DFT results

Calculations on TiTaS4 (space group P2/m) (wavelength: 633, thickness: 10) with r²SCAN, for the best-conducting or the mean polarisation yield an energy of the first plasmon for the polarisation of highest conductivity or averaged over polarisations of 8.01 eV and a photon energy at which the imaginary part of the interband dielectric function reaches 1 (highest-conductivity polarization or polarization average) of 0.55 eV. With PBEsol, for the best-conducting or the mean polarisation, we obtain for Nb3Te4 (space group Pm-3m) (wavelength: 633, thickness: 10) an energy of the first plasmon for the polarisation of highest conductivity or averaged over polarisations of 19.14 eV. Calculations on Li6NiZn2Si3 (space group Imm2) with r²SCAN, for the best-conducting or the mean polarisation yield an energy of the first plasmon for the polarisation of highest conductivity or averaged over polarisations of 1.80 eV. With r²SCAN, for the best-conducting or the mean polarisation, we obtain for hexagonal MgPdSn (space group P-62m) (remark: above a zero of ε1 at 1.26 eV that is too damped to count) an energy of the first plasmon for the polarisation of highest conductivity or averaged over polarisations of 13.72 eV. Calculations on YBiTe (space group P4/nmm) with r²SCAN, for the best-conducting or the mean polarisation yield an energy of the first plasmon for the polarisation of highest conductivity or averaged over polarisations of 15.94 eV. With r²SCAN+rVV10, for the best-conducting or the mean polarisation, we obtain for tetragonal Na2SnBi (space group P4/mmm) an energy of the first plasmon for the polarisation of highest conductivity or averaged over polarisations of 3.60 eV. Calculations on Zr4CN3 (space group R-3m) (wavelength: 800, thickness: 10) with PBEsol, for the best-conducting or the mean polarisation (remark: above a zero of ε1 at 2.56 eV that is too damped to count) yield an energy of the first plasmon for the polarisation of highest conductivity or averaged over polarisations of 14.95 eV. Calculations on trigonal PbZn17Sn2S17 (space group P3m1) (wavelength: 555, thickness: 200) with r²SCAN, for the best-conducting or the mean polarisation (remark: above a zero of ε1 at 0.86 eV that is too damped to count) yield an energy of the first plasmon for the polarisation of highest conductivity or averaged over polarisations of 16.80 eV. With r²SCAN+rVV10, for the best-conducting or the mean polarisation, we obtain for monoclinic Li2Mg4Hf9N14 (space group C2/m) (remark: above a zero of ε1 at 1.32 eV that is too damped to count) an energy of the first plasmon for the polarisation of highest conductivity or averaged over polarisations of 21.37 eV. With r²SCAN+rVV10, for the best-conducting or the mean polarisation, we obtain for orthorhombic KThSe4 (space group Pmmm) (wavelength: 420, thickness: 10) an energy of the first plasmon for the polarisation of highest conductivity or averaged over polarisations of 4.13 eV and a photon energy at which the imaginary part of the interband dielectric function reaches 1 (highest-conductivity polarization or polarization average) of 1.47 eV. With r²SCAN+rVV10, for the best-conducting or the mean polarisation, we obtain for cubic CaTe3 (space group Im-3m) an energy of the first plasmon for the polarisation of highest conductivity or averaged over polarisations of 3.14 eV. Calculations on tetragonal BaMg2Pb2 (space group I4/mmm) with r²SCAN, for the best-conducting or the mean polarisation yield an energy of the first plasmon for the polarisation of highest conductivity or averaged over polarisations of 10.60 eV. With r²SCAN, for the best-conducting or the mean polarisation, we obtain for tetragonal MgPd4In2Si (space group P4/mmm) (remark: above a zero of ε1 at 2.77 eV that is too damped to count) an energy of the first plasmon for the polarisation of highest conductivity or averaged over polarisations of 14.60 eV. With r²SCAN, for the best-conducting or the mean polarisation, we obtain for breithauptite (NiSb) (remark: above a zero of ε1 at 2.59 eV that is too damped to count) an energy of the first plasmon for the polarisation of highest conductivity or averaged over polarisations of 17.32 eV. Calculations on orthorhombic YThTe4I (space group Amm2) with r²SCAN+rVV10, for the best-conducting or the mean polarisation yield an energy of the first plasmon for the polarisation of highest conductivity or averaged over polarisations of 16.02 eV. Calculations on HfZr2N3 (space group I4/mmm) (wavelength: 633, thickness: 10) with r²SCAN, for the best-conducting or the mean polarisation yield an energy of the first plasmon for the polarisation of highest conductivity or averaged over polarisations of 3.34 eV.